## initially clean W(110) with 10.6 H atoms added per nm², recoil ejection of W from the surface, W kicked along the outward surface normal with 11.64 eV, bonded by 10 W-W and 3 W-H bonds, 1.06 Å beneath the topmost atom, 0.85 nm² supercell, T = 0 K, single trajectory
r2SCAN molecular dynamics results
upward displacement of the W atom at 16.19 fs: 0.55 Å
upward displacement of the W atom at 31.59 fs: 1.03 Å
upward displacement of the W atom at 48.81 fs: 1.52 Å
upward displacement of the W atom at 70.35 fs: 2.04 Å
upward displacement of the W atom at 94.55 fs: 2.52 Å
upward displacement of the W atom at 125.14 fs: 3.02 Å